Relaxed structures from a DFT study of Ta at the coincidence interface of Rh(111) with N-terminated wurtzite AlN(000-1)

They can include metastable forms and reference structures, such as a clean host or a free molecule. Learned potentials proposed many of the starting structures, and made any amorphous part.

A slab (Al36N36Rh83Ta, net moment 6 μB), relaxed in r2SCAN with the first 30 atoms held:
156
Lattice="8.0621 4.6547 0 -8.0621 4.6547 0 0 0 36.51" pbc="T T F"
N -0.891 1.541 13.892
N -3.589 3.099 13.892
N 1.785 3.099 13.892
N -6.266 4.657 13.892
N -0.891 4.657 13.892
N 4.484 4.657 13.892
N -3.578 6.196 13.892
N 1.796 6.196 13.892
N -0.902 7.754 13.892
Al -2.676 1.566 14.522
Al 2.699 1.566 14.522
Al -0.02 3.099 14.522
Al 5.354 3.098 14.522
Al -2.675 4.632 14.522
Al 2.699 4.632 14.522
Al 0.012 6.221 14.522
Al 2.667 7.753 14.522
Al 0.012 9.287 14.522
Rh -0.451 0.773 16.915
Rh -4.474 3.101 16.915
Rh -1.79 3.099 16.866
Rh 0.9 3.101 16.915
Rh 3.584 3.099 16.866
Rh -5.821 5.422 16.915
Rh -3.138 5.429 16.915
Rh -0.447 5.422 16.915
Rh 2.237 5.428 16.915
Rh 4.928 5.422 16.915
Rh -1.787 7.756 16.915
Rh 0.897 7.754 16.866
N 0.001 3.099 6.497
N -2.686 7.754 6.497
N 2.688 7.754 6.497
N -2.686 4.651 6.665
N 2.689 4.651 6.665
N -5.373 6.202 6.665
N 0.001 6.202 6.665
N 5.376 6.203 6.665
N 0.001 9.305 6.665
Al -0.857 1.613 6.996
Al -3.657 3.099 6.997
Al 1.718 3.099 6.997
Al -6.232 4.586 6.997
Al -0.857 4.586 6.996
Al 4.518 4.586 6.997
Al -3.544 6.267 6.997
Al 1.831 6.267 6.997
Al -0.97 7.754 6.997
N -0.9 1.537 8.941
N -3.571 3.099 8.941
N 1.804 3.099 8.941
N -6.275 4.661 8.941
N -0.9 4.661 8.941
N 4.475 4.661 8.941
N -3.587 6.192 8.941
N 1.787 6.192 8.941
N -0.883 7.754 8.941
Al 0.001 3.099 9.47
Al -2.686 4.65 9.5
Al 2.689 4.65 9.5
Al -5.373 6.203 9.5
Al 0.001 6.203 9.5
Al 5.376 6.203 9.5
Al -2.687 7.754 9.47
Al 2.688 7.754 9.47
Al 0.001 9.305 9.5
N 0 3.099 11.398
N -2.685 4.649 11.414
N 2.689 4.649 11.414
N -5.373 6.204 11.414
N 0.002 6.204 11.414
N 5.377 6.204 11.414
N -2.688 7.754 11.398
N 2.687 7.754 11.398
N 0.002 9.304 11.414
Al -0.892 1.547 11.974
Al -3.586 3.099 11.974
Al 1.788 3.099 11.974
Al -6.267 4.651 11.974
Al -0.892 4.651 11.975
Al 4.482 4.651 11.974
Al -3.58 6.202 11.974
Al 1.795 6.202 11.974
Al -0.899 7.754 11.974
Rh -3.126 2.305 19.096
Rh -0.442 2.341 19.093
Rh 2.25 2.305 19.096
Rh -7.188 4.646 19.091
Rh -4.481 4.649 19.103
Rh -1.813 4.646 19.093
Rh 0.893 4.648 19.105
Rh 3.561 4.647 19.091
Rh 6.269 4.648 19.103
Rh -3.13 6.995 19.091
Rh -0.438 6.961 19.096
Rh 2.245 6.995 19.091
Rh -1.787 1.546 21.277
Rh 0.893 1.546 21.273
Rh -5.83 3.879 21.281
Rh -3.141 3.864 21.278
Rh -0.455 3.878 21.286
Rh 2.233 3.864 21.278
Rh 4.919 3.878 21.282
Rh -4.473 6.199 21.282
Rh -1.794 6.199 21.273
Rh 0.9 6.2 21.277
Rh 3.578 6.199 21.278
Rh -0.454 8.521 21.282
Rh -0.452 0.754 23.456
Rh -4.48 3.097 23.481
Rh -1.794 3.096 23.484
Rh 0.89 3.096 23.483
Rh 3.577 3.098 23.481
Rh -5.831 5.424 23.481
Rh -3.152 5.431 23.457
Rh -0.453 5.421 23.483
Rh 2.248 5.431 23.457
Rh 4.925 5.424 23.481
Rh -1.795 7.747 23.481
Rh 0.893 7.747 23.481
Rh -3.137 2.322 25.688
Rh -0.451 2.322 25.684
Rh 2.233 2.322 25.687
Rh -7.17 4.647 25.689
Rh -4.483 4.648 25.689
Rh -1.792 4.647 25.685
Rh 0.889 4.646 25.685
Rh 3.58 4.648 25.689
Rh 6.267 4.647 25.689
Rh -3.14 6.975 25.688
Rh -0.452 6.972 25.687
Rh 2.237 6.974 25.689
Rh -1.789 1.555 27.87
Rh 0.884 1.556 27.871
Rh -5.827 3.871 27.863
Rh -3.126 3.872 27.87
Rh 2.222 3.872 27.871
Rh 4.923 3.871 27.863
Rh -4.484 6.2 27.862
Rh -1.79 6.187 27.871
Rh 0.885 6.187 27.87
Rh 3.579 6.199 27.863
Rh -0.451 8.525 27.862
Ta -0.453 3.871 27.955
Rh -0.455 0.771 30.024
Rh -4.5 3.09 30.012
Rh 3.592 3.091 30.012
Rh -5.817 5.411 30.011
Rh -3.139 5.419 30.024
Rh 2.228 5.419 30.026
Rh 4.909 5.412 30.012
Rh -1.802 7.765 30.012
Rh 0.894 7.764 30.012
Rh -1.801 3.092 30.063
Rh 0.892 3.093 30.064
Rh -0.454 5.426 30.063

A slab (Al36N36Rh83Ta, net moment 3.5 μB), relaxed in r2SCAN with the first 30 atoms held:
156
Lattice="8.0621 4.6547 0 -8.0621 4.6547 0 0 0 36.51" pbc="T T F"
N -0.891 1.541 13.892
N -3.589 3.099 13.892
N 1.785 3.099 13.892
N -6.266 4.657 13.892
N -0.891 4.657 13.892
N 4.484 4.657 13.892
N -3.578 6.196 13.892
N 1.796 6.196 13.892
N -0.902 7.754 13.892
Al -2.676 1.566 14.522
Al 2.699 1.566 14.522
Al -0.02 3.099 14.522
Al 5.354 3.098 14.522
Al -2.675 4.632 14.522
Al 2.699 4.632 14.522
Al 0.012 6.221 14.522
Al 2.667 7.753 14.522
Al 0.012 9.287 14.522
Rh -0.451 0.773 16.915
Rh -4.474 3.101 16.915
Rh -1.79 3.099 16.866
Rh 0.9 3.101 16.915
Rh 3.584 3.099 16.866
Rh -5.821 5.422 16.915
Rh -3.138 5.429 16.915
Rh -0.447 5.422 16.915
Rh 2.237 5.428 16.915
Rh 4.928 5.422 16.915
Rh -1.787 7.756 16.915
Rh 0.897 7.754 16.866
Ta 3.584 3.099 5.384
N 2.764 1.678 6.344
N 5.227 3.099 6.345
N 2.763 4.521 6.344
N -2.681 1.557 6.534
N -0.009 3.099 6.533
N -2.681 4.642 6.534
N -0.007 0.01 6.559
N -5.357 3.099 6.552
N -0.007 6.188 6.56
Al -0.912 1.578 6.93
Al -3.551 3.099 6.926
Al -6.288 4.613 6.928
Al -0.913 4.62 6.93
Al 1.775 6.24 6.928
Al -0.857 7.754 6.93
Al 1.62 3.099 7.157
Al 4.566 4.801 7.157
Al -3.496 6.052 7.157
N -3.582 3.099 8.95
N -6.25 4.685 8.88
N 1.812 6.167 8.88
N -0.934 7.754 8.88
N -0.894 1.547 8.95
N 1.812 3.099 8.986
N 4.47 4.634 8.986
N -0.894 4.651 8.95
N -3.592 6.219 8.986
Al -0.002 0.002 9.429
Al -5.367 3.099 9.426
Al -0.002 6.197 9.43
Al -2.671 1.574 9.489
Al -0.028 3.099 9.489
Al -2.671 4.625 9.489
Al 2.683 4.66 9.546
Al -5.379 6.193 9.546
Al -2.676 7.754 9.546
N 0.002 3.099 11.415
N -2.686 4.651 11.415
N 2.687 4.652 11.434
N -5.375 6.201 11.434
N 0.006 6.211 11.381
N 5.376 6.202 11.415
N -2.684 7.754 11.434
N 2.678 7.754 11.379
N 0.006 9.296 11.38
Al -0.89 1.539 11.959
Al -3.592 3.099 11.958
Al 1.782 3.099 11.987
Al -6.275 4.641 11.97
Al -0.89 4.659 11.959
Al 4.485 4.659 11.987
Al -3.577 6.193 11.986
Al 1.787 6.212 11.97
Al -0.884 7.754 11.971
Rh -3.124 2.305 19.094
Rh -0.441 2.341 19.094
Rh 2.251 2.306 19.091
Rh -7.187 4.647 19.093
Rh -4.48 4.649 19.105
Rh -1.813 4.647 19.094
Rh 0.895 4.649 19.105
Rh 3.562 4.646 19.092
Rh 6.269 4.649 19.105
Rh -3.13 6.996 19.092
Rh -0.437 6.96 19.094
Rh 2.246 6.995 19.094
Rh -1.787 1.545 21.281
Rh 0.89 1.544 21.277
Rh -5.83 3.88 21.281
Rh -3.141 3.866 21.281
Rh -0.454 3.878 21.281
Rh 2.234 3.865 21.278
Rh 4.92 3.879 21.278
Rh -4.473 6.201 21.278
Rh -1.792 6.198 21.277
Rh 0.902 6.2 21.281
Rh 3.58 6.204 21.278
Rh -0.454 8.52 21.281
Rh -0.455 0.767 23.485
Rh -4.482 3.101 23.486
Rh -1.795 3.096 23.475
Rh 0.895 3.095 23.474
Rh 3.58 3.096 23.482
Rh -5.827 5.426 23.474
Rh -3.138 5.427 23.474
Rh -0.448 5.421 23.486
Rh 2.238 5.423 23.474
Rh 4.921 5.422 23.474
Rh -1.796 7.75 23.474
Rh 0.893 7.751 23.476
Rh -3.135 2.318 25.682
Rh -0.45 2.324 25.683
Rh 2.239 2.323 25.683
Rh -7.165 4.647 25.683
Rh -4.482 4.647 25.674
Rh -1.798 4.647 25.683
Rh 0.891 4.649 25.674
Rh 3.581 4.646 25.683
Rh 6.269 4.649 25.674
Rh -3.14 6.976 25.683
Rh -0.452 6.98 25.682
Rh 2.234 6.972 25.683
Rh -1.792 1.538 27.854
Rh 0.904 1.551 27.855
Rh -5.818 3.87 27.855
Rh -3.147 3.871 27.854
Rh -0.448 3.879 27.855
Rh 2.265 3.855 27.894
Rh 4.894 3.854 27.894
Rh -4.484 6.233 27.894
Rh -1.807 6.206 27.856
Rh 0.886 6.193 27.854
Rh 3.579 6.185 27.856
Rh -0.455 8.534 27.854
Rh -0.452 0.769 30.009
Rh -4.485 3.094 30.01
Rh -1.797 3.096 30.014
Rh 0.886 3.097 29.986
Rh -5.828 5.419 29.985
Rh -3.14 5.416 29.986
Rh -0.455 5.423 30.01
Rh 2.229 5.426 29.985
Rh 4.929 5.426 29.985
Rh 0.891 7.749 30.014
Rh -1.791 7.754 29.985
